We ran HISS on Ti_Si–Ge_Si in 4H-carborundum (Si(h) and Si(k) sites, total magnetization 0 μ_B (q = 0) and 1 μ_B (q = -1)) (remark: the pair isn't bound at some charges) and found that its mass-weighted atomic displacement between the relaxed 0 and -1 charge states is 0.79 amu^½ Å and its maximum atomic displacement between charge states 0 and -1 is 0.08 angstrom.